Calculated properties

* α-quartz SiO2 (P3221), Os on Si's site, charge +1, spin 1/2, about C2 symmetry, nucleus: O with 2 Si at 1.60 to 1.63 Å, 3.47 Å from the atom with the most spin, mean of 2 alike: r2SCAN on HSE06 geometries (remark: in a test radical the isotropic part was over 25% off the all-electron value) ¹⁷O Fermi contact term -0.82 MHz, anisotropic ¹⁷O hyperfine coupling constant b (A∥ = a + 2b) -0.48 MHz